First-principles data

Q: What does r2SCAN with semicore states give for the 36 Ga atoms in In-Ga-Zn oxide (amorphous, 2:3:1 metal atomic ratio) (defect-free, quenched sample 5) (remark: such values missed their lab check; a learned potential made the glass)?
A: The mean size of the quadrupole coupling C_Q of ⁷¹Ga (over all) is 16.1 MHz, the mean size of the quadrupole coupling C_Q of ⁷¹Ga (over the 23 bonded to 4 O) is 15.9 MHz and the mean size of the quadrupole coupling C_Q of ⁷¹Ga (over the 13 bonded to 5 O) is 16.3 MHz.